| Compound | Case | Theory | Remark | Bond length C-H [Å] | Bond length C-C [Å] | Height above the adsorbate-free surface's top heavy atom [Å] |
|---|---|---|---|---|---|---|
| a-Si₃N₄ with 4.3 NH₂ sites and 4.3 NH sites per nm² of surface | C atom (in a molecule with no bond to the surface; bonded to 3 H and C; one of 2 alike) of intact adsorbed Ru(EtCp)2, adsorption density 0.86 nm⁻² | r2SCAN+rVV10 | one small patch, and a learned potential made the glass; the surface is metastable, as it has a lower form | 1.09 | 1.52 | 1.9 |